DFT results

1. CH$_{3}$CH$_{2}$CH$_{2}$ on the (10$\bar{1}$5) surface of ruthenium: rev-vdW-DF2 (remark: this method missed its lab check) formation energy (reference species: CH$_{4}$(g), H$_{2}$(g)) 0.96 eV